The (0001) surface of hcp Hf (P63/mmc) (7.5 Å film) was studied in LDA, where its E_surf equals 2.00 J m⁻².
Within r²SCAN+rVV10, Y2Ni2Ga(010) surface (No. 71) (10.6-Å-thick slab) is found to have an electronic DOS in a window of about ±0.2 eV centered on the Fermi energy of 0.791 states/eV per atom.
Zn(Si) in YRuPdSi2 (No. 119) (substituted fraction x = 1/10) was studied in r²SCAN+SOC, where its electronic DOS in a window of about ±0.4 eV centered on the Fermi energy equals 0.411 states/eV per atom.
Pt(Ti) in Ti2AlC MAX phase (No. 194) (25% Pt doping) was studied in HSEsol, where its electronic DOS in a window of about ±0.4 eV centered on the Fermi energy equals 0.356 states/eV per atom.
Within PBEsol, NaSrAs(110) surface (No. 216) (15.1-Å-thick slab) is found to have an electron affinity of 2.73 eV.
Within r²SCAN+SOC, neutral V(Si) in Hf3Cu4Si2 (No. 189) (simulation box of 27 atoms) is found to have an electronic DOS in a window of about ±0.4 eV centered on the Fermi energy of 0.439 states/eV per atom.
The (110) surface of TiCo3Al2 (P4/mmm) (8.2 Å film) was studied in PBEsol, where its magnetic moment equals 0.00 μB per atom.
CaNi4Sb2(100) surface (No. 140) (7.6-Å-thick slab) was studied in r²SCAN, where its E_surf equals 1.28 J m⁻².
Pd13In3 (No. 38) was studied in HSE06, where its electronic DOS in a window of about ±0.4 eV centered on the Fermi energy equals 0.476 states/eV per atom.
Sc5Fe (C2/m) was studied in r²SCAN, where its V/N equals 21.6 Å³ per atom.
Within N12, Sc3PdCu8 (No. 156) is found to have an electronic DOS in a window of about ±0.4 eV centered on the Fermi energy of 0.644 states/eV per atom.
Within rVV10, S substituting for Se (site 2 of 2) in NbSe2 (P63/mmc) (1 in 32) (remark: doubtful: the cells may differ in a second way, such as a distortion that only some of them made, so their differences needn't come from the stated change) is found to have a ΔE_sub of -0.63 eV.